First-principles data

Calculations on SiGe (F-43m) with Bi on 3.7% of the Ge sites (8.7×10²⁰ cm⁻³) (ordered alloy, periodic array of neutral dopants, at the undoped r2SCAN lattice, no spin-orbit coupling) with LAK on r2SCAN geometries (remark: not checked against measurements) yield a position of the L conduction-band minimum relative to Ec before doping of 0.451 eV and a change with doping in the height of the L valley above the conduction band edge of 0.011 eV.
Calculations on GaAs (F-43m) with a substitutional silicon concentration of 1.4×10²¹ cm⁻³ (6.25% of the gallium sublattice) (regularly spaced neutral dopants, constrained to the pristine r2SCAN cell, no SO coupling) with DFT-r2SCAN (remark: not checked against measurements) yield a position of the L conduction-band minimum relative to Ec before doping of 0.411 eV and a change with doping in the height of the L valley above the conduction band edge of -0.003 eV.
With HSE06 on r2SCAN geometries, we obtain for GaAs (space group F-43m) doped with 8.1×10²⁰ cm⁻³ Be occupying 3.7% of the Ga sublattice (regularly spaced neutral dopants, constrained to the pristine r2SCAN cell, no SO coupling) (remark: not checked against measurements) a position of the L conduction-band minimum relative to Ec before doping of 0.405 eV and a change with doping in the height of the L valley above the conduction band edge of -0.012 eV.
With LAK on r2SCAN geometries, we obtain for SiGe (F-43m) with a substitutional indium concentration of 1.5×10²¹ cm⁻³ (6.25% of the germanium sublattice) (ordered alloy, periodically repeated neutral dopants, lattice constants fixed at the undoped r2SCAN values, no SOC) (remark: not checked against measurements) a position of the L conduction-band minimum relative to Ec before doping of 0.450 eV.
With DFT-r2SCAN, we obtain for GaAs (space group F-43m) doped with 8.1×10²⁰ cm⁻³ Ge occupying 3.7% of the As sublattice (regularly spaced neutral dopants, constrained to the pristine r2SCAN cell, no SO coupling) (remark: not checked against measurements) a position of the L conduction-band minimum relative to Ec before doping of 0.410 eV and a change with doping in the height of the L valley above the conduction band edge of -0.015 eV.
With LAK on r2SCAN geometries, we obtain for SiGe (F-43m) with a substitutional indium concentration of 1.5×10²¹ cm⁻³ (6.25% of the silicon sublattice) (ordered alloy, periodically repeated neutral dopants, lattice constants fixed at the undoped r2SCAN values, no SOC) (remark: not checked against measurements) a position of the L conduction-band minimum relative to Ec before doping of 0.450 eV.
With LAK on r2SCAN geometries, we obtain for GaAs (F-43m) with Se on 1.56% of the As sites (3.4×10²⁰ cm⁻³) (periodic array of neutral dopants, at the undoped r2SCAN lattice, no spin-orbit coupling) (remark: not checked against measurements) a position of the L conduction-band minimum relative to Ec before doping of 0.271 eV and a change with doping in the height of the L valley above the conduction band edge of 0.039 eV.